Computed values

| crystal | system | functional | mean Pt-O bond length [Å] | shortest intermolecular H-H contact [Å] | shortest intermolecular O-H contact [Å] | shortest intermolecular C-H contact [Å] | shortest intermolecular Pt-C contact [Å] |
|---|---|---|---|---|---|---|---|
| solid Pt(C8H11O2)2 (C8H11O2 has SMILES CC(=O)C1=C([O-])CCCC1) | molecular crystal, space group Pbca, 4 formula units per primitive cell, hypothetical packing copied from the Pd analogue | rev-vdW-DF2 | 1.987 | 1.98 | 2.49 | 2.94 | 3.73 |